First-principles data

r2SCAN ΔSCF predicts that an O atom (neighbours Zn at 1.97 Å (which has 4 O), Zn at 1.98 Å (4 O), Zn at 2.00 Å (3 O), In at 2.14 Å (5 O); 3.66 Å from the defect) at an O vacancy (charge 0; the missing O was bonded to 1 In and 3 Zn; nearest metals Zn at 1.6 Å, Zn at 1.7 Å, In at 2.2 Å, Zn at 2.6 Å and Zn at 3.1 Å) in amorphous InZnO_x (In/Zn = 1/5) (remark: not checked against measurements; a learned potential made the glass) has a ΔBE(O 1s) relative to the O mean in the defect-free film of 0.50 eV.
r2SCAN ΔSCF on r2SCAN+rVV10 geometries gives an O atom (bonded to 2 O) of intact adsorbed O3 on bare TiN(100) surface (adsorbed at a surface density of 0.86 × 10¹⁴ per cm²) (remark: not checked against measurements; at best metastable, as a reacted form is lower) a core-level O 1s binding-energy shift (relative to O bonded to 2 O in gaseous O3, after adding the adsorbate-free surface's work function) of -11.70 eV, an initial-state part of the O 1s shift (relative to O bonded to 2 O in gaseous O3, after adding the adsorbate-free surface's work function) of -6.60 eV and a final-state (screening) part of the O 1s shift (relative to O bonded to 2 O in gaseous O3, after adding the adsorbate-free surface's work function) of -5.10 eV.
HSE06 ΔSCF on r2SCAN geometries predicts that an O atom (neighbours Ga at 1.90 Å (which has 4 O), Ga at 1.95 Å (4 O), Zn at 2.11 Å (4 O), In at 2.27 Å (6 O)) in amorphous InGaZnO4 of low density (5.24 g/cm³) (defect-free, quenched sample 6) (remark: not checked against measurements; a learned potential made the glass) has a ΔBE(O 1s) relative to the O mean in the defect-free film of 0.85 eV.
PBEsol ΔSCF on r2SCAN+rVV10 geometries predicts that an O atom (in C5MoO5; bonded to C; one of 5 alike) of reacted Mo(CO)6 (split into C5MoO5 (on Ge) and CO (on Ge)) on clean (100) surface of germanium with p(2×2) ordering of buckled dimers (adsorbed at a surface density of 0.78 × 10¹⁴ per cm²) (remark: not checked against measurements; other products may be lower; less sure, as electrons probably drifted into a level that the hole pulls down) has a core-level O 1s binding-energy shift (relative to O bonded to C in gaseous hexacarbonylmolybdenum) of -2.03 eV.